First-principles data

Boltzmann equation in r2SCAN, with P's mass set to 74.9 gives tetragonal Be3Li3As2P (P4/nmm) (temperature: 300, mass of: P, mass: 74.9) a share of the lattice thermal conductivity that is tunnelling between modes at 300 K by the Boltzmann equation in r2SCAN, with one element's mass changed of 4.53 %, a share of the heat-carrying phonons' scattering that is by four-phonon collisions at 300 K by the Boltzmann equation in r2SCAN, with one element's mass changed of 9.5 %, a free path beyond which half of the heat is carried at 300 K by the Boltzmann equation in r2SCAN, with one element's mass changed of 17.4 nm, a lattice thermal conductivity along a at 300 K by the Boltzmann equation in r2SCAN, with one element's mass changed of 9.67 W/(m K), a lattice thermal conductivity along b at 300 K by the Boltzmann equation in r2SCAN, with one element's mass changed of 9.67 W/(m K) and a lattice thermal conductivity along c at 300 K by the Boltzmann equation in r2SCAN, with one element's mass changed of 3.94 W/(m K). Boltzmann equation in r2SCAN, with O's mass set to 4 predicts that trigonal Ac2O3 (P-3m1) (temperature: 300, mass of: O, mass: 4.0) has a share of the lattice thermal conductivity that is tunnelling between modes at 300 K by the Boltzmann equation in r2SCAN, with one element's mass changed of 3.00 %, a share of the heat-carrying phonons' scattering that is by four-phonon collisions at 300 K by the Boltzmann equation in r2SCAN, with one element's mass changed of 16.0 %, a free path beyond which half of the heat is carried at 300 K by the Boltzmann equation in r2SCAN, with one element's mass changed of 18.6 nm, a lattice thermal conductivity along a at 300 K by the Boltzmann equation in r2SCAN, with one element's mass changed of 6.27 W/(m K), a lattice thermal conductivity along b at 300 K by the Boltzmann equation in r2SCAN, with one element's mass changed of 6.27 W/(m K) and a lattice thermal conductivity along c at 300 K by the Boltzmann equation in r2SCAN, with one element's mass changed of 5.31 W/(m K). Boltzmann equation in r2SCAN, with Ta's mass set to 92.9 predicts that rhombohedral Ta3ScS6 (R32) (temperature: 300, mass of: Ta, mass: 92.9) has a share of the lattice thermal conductivity that is tunnelling between modes at 300 K by the Boltzmann equation in r2SCAN, with one element's mass changed of 0.44 %, a share of the heat-carrying phonons' scattering that is by four-phonon collisions at 300 K by the Boltzmann equation in r2SCAN, with one element's mass changed of 2.3 %, a free path beyond which half of the heat is carried at 300 K by the Boltzmann equation in r2SCAN, with one element's mass changed of 100.3 nm, a lattice thermal conductivity along a at 300 K by the Boltzmann equation in r2SCAN, with one element's mass changed of 29.61 W/(m K), a lattice thermal conductivity along b at 300 K by the Boltzmann equation in r2SCAN, with one element's mass changed of 29.61 W/(m K) and a lattice thermal conductivity along c at 300 K by the Boltzmann equation in r2SCAN, with one element's mass changed of 10.78 W/(m K). Boltzmann equation in r2SCAN+rVV10, with Po's mass set to 79 gives zinc-blende BePo (temperature: 300, mass of: Po, mass: 79.0) a share of the lattice thermal conductivity that is tunnelling between modes at 300 K by the Boltzmann equation in r2SCAN, with one element's mass changed of 0.13 %, a share of the heat-carrying phonons' scattering that is by four-phonon collisions at 300 K by the Boltzmann equation in r2SCAN, with one element's mass changed of 38.8 %, a free path beyond which half of the heat is carried at 300 K by the Boltzmann equation in r2SCAN, with one element's mass changed of 335.0 nm, a lattice thermal conductivity along a at 300 K by the Boltzmann equation in r2SCAN, with one element's mass changed of 149.96 W/(m K), a lattice thermal conductivity along b at 300 K by the Boltzmann equation in r2SCAN, with one element's mass changed of 149.96 W/(m K) and a lattice thermal conductivity along c at 300 K by the Boltzmann equation in r2SCAN, with one element's mass changed of 149.96 W/(m K). Boltzmann equation in r2SCAN, with Si's mass set to 72.6 predicts that tetragonal Be6SiO8 (P-42m) (temperature: 300, mass of: Si, mass: 72.6) has a share of the lattice thermal conductivity that is tunnelling between modes at 300 K by the Boltzmann equation in r2SCAN, with one element's mass changed of 0.44 %, a share of the heat-carrying phonons' scattering that is by four-phonon collisions at 300 K by the Boltzmann equation in r2SCAN, with one element's mass changed of 1.8 %, a free path beyond which half of the heat is carried at 300 K by the Boltzmann equation in r2SCAN, with one element's mass changed of 112.3 nm, a lattice thermal conductivity along a at 300 K by the Boltzmann equation in r2SCAN, with one element's mass changed of 81.99 W/(m K), a lattice thermal conductivity along b at 300 K by the Boltzmann equation in r2SCAN, with one element's mass changed of 81.99 W/(m K) and a lattice thermal conductivity along c at 300 K by the Boltzmann equation in r2SCAN, with one element's mass changed of 72.69 W/(m K). Boltzmann equation in r2SCAN, with Hf's mass set to 45 predicts that orthorhombic HfSc2O5 (Cmcm) (temperature: 300, mass of: Hf, mass: 45.0) has a share of the lattice thermal conductivity that is tunnelling between modes at 300 K by the Boltzmann equation in r2SCAN, with one element's mass changed of 3.84 %, a share of the heat-carrying phonons' scattering that is by four-phonon collisions at 300 K by the Boltzmann equation in r2SCAN, with one element's mass changed of 6.7 %, a free path beyond which half of the heat is carried at 300 K by the Boltzmann equation in r2SCAN, with one element's mass changed of 63.8 nm, a lattice thermal conductivity along a at 300 K by the Boltzmann equation in r2SCAN, with one element's mass changed of 15.38 W/(m K), a lattice thermal conductivity along b at 300 K by the Boltzmann equation in r2SCAN, with one element's mass changed of 13.10 W/(m K) and a lattice thermal conductivity along c at 300 K by the Boltzmann equation in r2SCAN, with one element's mass changed of 17.20 W/(m K). Boltzmann equation in r2SCAN, with Si's mass set to 72.6 gives zinc-blende Ge0.5Si0.5 (F-43m) (temperature: 300, mass of: Si, mass: 72.6) a share of the lattice thermal conductivity that is tunnelling between modes at 300 K by the Boltzmann equation in r2SCAN, with one element's mass changed of 0.48 %, a share of the heat-carrying phonons' scattering that is by four-phonon collisions at 300 K by the Boltzmann equation in r2SCAN, with one element's mass changed of 7.5 %, a free path beyond which half of the heat is carried at 300 K by the Boltzmann equation in r2SCAN, with one element's mass changed of 303.8 nm, a lattice thermal conductivity along a at 300 K by the Boltzmann equation in r2SCAN, with one element's mass changed of 79.43 W/(m K), a lattice thermal conductivity along b at 300 K by the Boltzmann equation in r2SCAN, with one element's mass changed of 79.43 W/(m K) and a lattice thermal conductivity along c at 300 K by the Boltzmann equation in r2SCAN, with one element's mass changed of 79.43 W/(m K). Boltzmann equation in r2SCAN, with Pb's mass set to 137.3 predicts that hexagonal La4PbSi3O13 (P63) (temperature: 300, mass of: Pb, mass: 137.3) has a share of the lattice thermal conductivity that is tunnelling between modes at 300 K by the Boltzmann equation in r2SCAN, with one element's mass changed of 47.06 %, a share of the heat-carrying phonons' scattering that is by four-phonon collisions at 300 K by the Boltzmann equation in r2SCAN, with one element's mass changed of 16.7 %, a free path beyond which half of the heat is carried at 300 K by the Boltzmann equation in r2SCAN, with one element's mass changed of 12.0 nm, a lattice thermal conductivity along a at 300 K by the Boltzmann equation in r2SCAN, with one element's mass changed of 1.14 W/(m K), a lattice thermal conductivity along b at 300 K by the Boltzmann equation in r2SCAN, with one element's mass changed of 1.14 W/(m K) and a lattice thermal conductivity along c at 300 K by the Boltzmann equation in r2SCAN, with one element's mass changed of 1.37 W/(m K). Boltzmann equation in r2SCAN, with Sn's mass set to 47.9 gives trigonal SnTi2Al2Si2O13 (P312) (temperature: 300, mass of: Sn, mass: 47.9) a share of the lattice thermal conductivity that is tunnelling between modes at 300 K by the Boltzmann equation in r2SCAN, with one element's mass changed of 3.00 %, a share of the heat-carrying phonons' scattering that is by four-phonon collisions at 300 K by the Boltzmann equation in r2SCAN, with one element's mass changed of 3.0 %, a free path beyond which half of the heat is carried at 300 K by the Boltzmann equation in r2SCAN, with one element's mass changed of 114.1 nm, a lattice thermal conductivity along a at 300 K by the Boltzmann equation in r2SCAN, with one element's mass changed of 18.02 W/(m K), a lattice thermal conductivity along b at 300 K by the Boltzmann equation in r2SCAN, with one element's mass changed of 18.02 W/(m K) and a lattice thermal conductivity along c at 300 K by the Boltzmann equation in r2SCAN, with one element's mass changed of 11.85 W/(m K). Boltzmann equation in r2SCAN, with Sn's mass set to 28.1 gives HfSnO4 (Cmmm) (temperature: 300, mass of: Sn, mass: 28.1) a share of the lattice thermal conductivity that is tunnelling between modes at 300 K by the Boltzmann equation in r2SCAN, with one element's mass changed of 0.77 %, a share of the heat-carrying phonons' scattering that is by four-phonon collisions at 300 K by the Boltzmann equation in r2SCAN, with one element's mass changed of 4.0 %, a free path beyond which half of the heat is carried at 300 K by the Boltzmann equation in r2SCAN, with one element's mass changed of 60.8 nm, a lattice thermal conductivity along a at 300 K by the Boltzmann equation in r2SCAN, with one element's mass changed of 25.33 W/(m K), a lattice thermal conductivity along b at 300 K by the Boltzmann equation in r2SCAN, with one element's mass changed of 27.66 W/(m K) and a lattice thermal conductivity along c at 300 K by the Boltzmann equation in r2SCAN, with one element's mass changed of 52.36 W/(m K). Boltzmann equation in r2SCAN, with Hg's mass set to 63.5 gives HgBeSe2 (I-42d) (temperature: 300, mass of: Hg, mass: 63.5) a share of the lattice thermal conductivity that is tunnelling between modes at 300 K by the Boltzmann equation in r2SCAN, with one element's mass changed of 5.57 %, a share of the heat-carrying phonons' scattering that is by four-phonon collisions at 300 K by the Boltzmann equation in r2SCAN, with one element's mass changed of 21.2 %, a free path beyond which half of the heat is carried at 300 K by the Boltzmann equation in r2SCAN, with one element's mass changed of 72.1 nm, a lattice thermal conductivity along a at 300 K by the Boltzmann equation in r2SCAN, with one element's mass changed of 3.09 W/(m K), a lattice thermal conductivity along b at 300 K by the Boltzmann equation in r2SCAN, with one element's mass changed of 3.09 W/(m K) and a lattice thermal conductivity along c at 300 K by the Boltzmann equation in r2SCAN, with one element's mass changed of 2.66 W/(m K). Boltzmann equation in r2SCAN+rVV10, with S's mass set to 127.6 predicts that rhombohedral BeMgTeS (R3m) (temperature: 300, mass of: S, mass: 127.6) has a share of the lattice thermal conductivity that is tunnelling between modes at 300 K by the Boltzmann equation in r2SCAN, with one element's mass changed of 0.18 %, a share of the heat-carrying phonons' scattering that is by four-phonon collisions at 300 K by the Boltzmann equation in r2SCAN, with one element's mass changed of 13.7 %, a free path beyond which half of the heat is carried at 300 K by the Boltzmann equation in r2SCAN, with one element's mass changed of 98.4 nm, a lattice thermal conductivity along a at 300 K by the Boltzmann equation in r2SCAN, with one element's mass changed of 34.31 W/(m K), a lattice thermal conductivity along b at 300 K by the Boltzmann equation in r2SCAN, with one element's mass changed of 34.31 W/(m K) and a lattice thermal conductivity along c at 300 K by the Boltzmann equation in r2SCAN, with one element's mass changed of 22.49 W/(m K).